DFT results

- CHNC(CH3)NC_ads on iridium (111): r²SCAN+rVV10//rev-vdW-DF2 (remark: the same calculation in rev-vdW-DF2 missed its lab check) formation energy relative to CH4(g), NH3(g) and H2(g) 4.85 eV
- oxygen interstitial (O_i) in a-InGaZnO4 quenched at a rate of 3 K/ps, at a site where it rests at charge 0 as a peroxide ion, with O bonded to Ga at 1.98 Å, In at 2.13 Å, and O bonded to Zn at 2.01 Å, In at 2.23 Å, Fermi level at the conduction band minimum, against ½O2: HSE (remark: a learned potential made the glass; not checked against measurements, and a related check on crystals missed; a single hole may be bound too weakly; one site in one model) E_form, charge state -1 0.47 eV
- CHCNC_ads on ruthenium (10-15): r²SCAN+rVV10//rev-vdW-DF2 (remark: the same calculation in rev-vdW-DF2 missed its lab check) formation energy relative to CH4(g), NH3(g) and H2(g) 4.22 eV
- Mo((CH3)3CN)2(CH3NCH2)(N(CH3)2) adsorbed on Mo(110) precovered with 24.0 B per nm², 1.75 nm² cell: optB88-vdW//rev-vdW-DF2 (remark: the same calculation in rev-vdW-DF2 missed its lab check on clean surfaces; the search may have missed a lower arrangement of the layer) formation energy relative to Mo(s), CH4(g), NH3(g) and H2(g) 6.59 eV, coverage-induced change in adsorption energy from the clean surface (positive if weaker) 1.34 eV